Formula	Symmetry	System	Method	Remark	Electron effective mass m* [m_e]	experimental value
ZnInGeN3	Cc	-	r2SCAN meta-GGA	-	0.14	-
C₈H₈N₂Se₂	C2/c, no. 15	at p = 3 GPa	rVV10	-	0.91	-
Na2PbSiSe4	I-42m	-	r2SCAN meta-GGA	-	0.58	-
BiCa₂SbO₆	R3̄, no. 148	-	PBEsol+D3	-	0.60	-
Li₂RbBrCl₂	Immm, no. 71	under uniaxial strain of +0.8% in the [010] direction	GGA-PBEsol	-	0.39	-
Ga₅N₂P₂As	Imm2, no. 44	ε = +2% along [010], all other strain components zero	r2SCAN meta-GGA	-	0.10	-
Cs₂HAuBr₆	I4/mmm, no. 139	-	r2SCAN meta-GGA	-	1.00	-
Ta₂Na₂Se₃S	P3m1, no. 156	ε_biax = +2% in the (0001) plane	r2SCAN meta-GGA	doubtful	0.58	-
chalcopyrite CuAlS2	I-42d	+6.75% shear strain between [100] and [001]	PBEsol+D3(BJ)	doubtful: the result may have an error that comes from the set-up or the analysis	0.28	unstrained CuAlS2 (I-42d): electron mass 0.12 m_e (single crystal, exciton reflectivity analysis)
MgCa₂O₂I₂	C2/m, no. 12	-	GGA-PBEsol	-	0.31	-
AgMgCl₃	P2₁/m, no. 11	-	r2SCAN meta-GGA	-	0.41	-
AlScLu₂O₆	C2/m, no. 12	under uniaxial strain of +1.5% in the [010] direction	r2SCAN+D3(BJ)-ATM	-	0.61	-
C₉H₉ClO₃	P2₁, no. 4	at p = 2 GPa	DFT-LDA	doubtful: the k-points may have missed a band edge, or a crossing of bands	5.76	-
lanthanum stannate pyrochlore	-	under uniaxial strain of -2% in the [001] direction	GGA-PBEsol	-	0.35	-
C4H5Br3O3	P-1	at 6 GPa	HSE06+D3	-	1.15	-
BeCaO2	I-42d	-	mBJ	-	2.57	-